Calculated properties

[DFT (r2SCAN)] Ag2H2F5 (100) (Immm), 3.5 Å film: surface formation energy = 0.31 J/m^2